First-principles data

Calculations on ZrHg (P4/mmm) with rev-vdW-DF2 yield a net magnetic moment of 0.00 μB per atom.
With DFT-r2SCAN, we obtain for rocksalt PmN (remark: 4f moments left out) a net magnetic moment of 0.00 μB per atom.
Calculations on monoclinic FeCo2Se4 (C2/m) with DFT-r2SCAN yield a net magnetic moment of 0.00 μB per atom.
Calculations on triclinic NiNa4O4 (P-1) with r2SCAN+U yield a net magnetic moment of 0.22 μB per atom.
Calculations on Cs6BaCl8 (Fm-3m) with DFT-r2SCAN yield a net magnetic moment of 0.00 μB per atom.
With HSEsol, we obtain for orthorhombic Ag2BaGeTe4 (I222) a net magnetic moment of 0.00 μB per atom.
With DFT-HSE06, we obtain for monoclinic Ir2RuTe6 (C2/m) a net magnetic moment of 0.00 μB per atom.
Calculations on rhombohedral Bi3AsTe6 (R3m) with HSE06+D3 yield a net magnetic moment of 0.00 μB per atom.
Calculations on rhombohedral HfScN2 (R-3m) with DFT-r2SCAN yield a net magnetic moment of 0.00 μB per atom.
Calculations on cubic Ir3WTi4 (Im-3m) with DFT-r2SCAN (remark: the magnetic order is undecided) yield a net magnetic moment of 0.05 μB per atom.
Calculations on orthorhombic CdSr2SbP (Cmc2_1) with r2SCAN+rVV10 yield a net magnetic moment of 0.00 μB per atom.
With DFT-HSE06, we obtain for CuIn3Sb2Te2 (P-4m2) a net magnetic moment of 0.00 μB per atom.
Calculations on Sr2GeS4 (Ama2) with DFT-r2SCAN yield a net magnetic moment of 0.00 μB per atom.
With DFT-r2SCAN, we obtain for hexagonal Th3C2Cl (P6_3/mmc) a net magnetic moment of 0.00 μB per atom.
Calculations on triclinic ordered Ga1.5Al0.5O3 (P-1) with DFT-r2SCAN yield a net magnetic moment of 0.00 μB per atom.
Calculations on orthorhombic Ho3S4 (Cmmm) with DFT-r2SCAN (remark: 4f moments left out) yield a net magnetic moment of 0.00 μB per atom.